NbRh (P21/m), (110) surface, 9.5 Å film by DFT (LDA) (remark: doubtful: it includes the strain energy of another functional's geometry) → surface energy per unit area 2.6 J/m2
BaAg2Al (P63/mmc, No. 194) by r2SCAN-L → DOS within ~0.4 eV of E_F 0.555 states/eV per atom
PdSe6I2, ultrathin sheet by r2SCAN+D3(BJ) → lattice parameter a 4.495 Å, b 8.615 Å, distance between the outermost atomic planes 4.271 Å
Sc4RhNi2 (R-3m, No. 166), (0001) facet, 21.6 Å thick film by hybrid DFT (HSE06) → DOS within ~0.2 eV of E_F 0.385 states/eV per atom
Co2FeSi (Fm-3m, No. 225), Zn_Si, sublattice concentration 1/8 by DFT (r2SCAN) → DOS within ~0.4 eV of E_F 0.199 states/eV per atom, spin polarisation in the vicinity of the Fermi level 51.72 %, net spin magnetisation per cell 46 Bohr magnetons, largest on-site spin moment 3.089 Bohr magnetons
TiNbWAl (F-43m, No. 216), (110) facet, 11.2 Å thick film by r2SCAN+SOC → calculated band gap E_g 0.0 eV
Cs2Li3I5 (C2/m), Te substituting for I (3-fold site), 20% Te by hybrid DFT (HSE06) → lattice parameter a 16.55 Å, b 4.880 Å, c-axis length 10.55 Å, average nearest-neighbor distance at the 3-coordinate dopant site 2.823 Å, atomic volume change ΔΩ/Ω_0 -0.283 %
ScRh2Pt (P4/mmm, No. 123), Hf_Sc, sublattice concentration 1/8 by DFT-PBEsol → ΔE_sub -0.5 eV
Hf3ZrS2Se6 (Cm, No. 8), V_Se[0] (site 1 of 4), 36-atom supercell, referenced to the pure elements by rVV10 (remark: doubtful: it relaxed to a cell whose proportions differ from the given one's by over 8%) → formation energy E_f 3.0 eV
SrNi2Ga2, (001) film, about 9 Å thick (on the ordered crystal's own axes), with Pt for the outermost Ni by hybrid DFT (HSE06) → calculated band gap E_g 0.0 eV
Pt4Ni4Ga, (100)-cut slab, ~8 Å thick, indexed on the ordered crystal's axes, outermost Ni replaced by Co by hybrid DFT (HSE06) → magnetic moment per atom 0.8 μB/atom
MoO3-II (P21/m), Cd substituting for Mo, 1 in 8 by r2SCAN+rVV10 → net spin magnetisation per cell 4 Bohr magnetons, largest on-site spin moment 1.588 Bohr magnetons
Cu5Ge (C2/m, No. 12), (100) facet, 15.3 Å thick film by SG4 → DOS within ~0.2 eV of E_F 0.280 states/eV per atom
Pd2AgSn (Fm-3m, No. 225) by DFT (r2SCAN) → lattice parameter a 6.442 Å, D_calc 10.92 g/cm3, average nearest-neighbour interatomic distance 2.789 Å, shortest nearest-neighbor distance 2.789 Å
CoNiAs (Pnma, No. 62) by hybrid DFT (HSE06) (remark: doubtful: it includes the strain energy of another functional's geometry) → enthalpy of formation -0.1 eV atom⁻¹
ordered ZnS0.25Te0.75 (P1, No. 1), V_Te[0] (site 2 of 3), 32-atom host supercell by DFT (r2SCAN) → average nearest-neighbor outward relaxation at the defect site -0.332 Å, largest host-atom relaxation distance 0.784 Å
YAl (Pm-3m), (110) surface, 12.6 Å film by hybrid DFT (HSE06) → WF 3.5 eV
InVSe2 (P-6m2, No. 187), (11-20) facet, 6.6 Å thick film by DFT-PBEsol → WF 4.6 eV
Ga2NAs (Pm, No. 6), V_As[0] (site 3 of 3), 24-atom host supercell by DFT (LDA) → DOS within ~0.4 eV of E_F 0.153 states/eV per atom
AuBi2Sb (R-3m), (10-10) surface, 6.2 Å film by hybrid DFT (HSE06) → calculated band gap E_g 0.0 eV
Sc2In2GaN5 (R3m, No. 160), Ga_In[0] (site 1 of 2), 30-atom supercell, referenced to the pure elements by MACE-MPA-0 (machine-learned potential) → formation energy E_f -0.6 eV
LaYAl2 (P4/mmm, No. 123), (110) facet, 5.2 Å thick film by DFT-PBEsol → WF 2.9 eV
TaNb2MoAs4 (P1, No. 1) by DFT-PBEsol → average volume per atom 17 Å³/atom
ordered Mg0.5Zn0.5S (Pmn21, No. 31), (100) facet, 11.7 Å thick film by HSE03 → conduction band minimum below the vacuum level 3.0 eV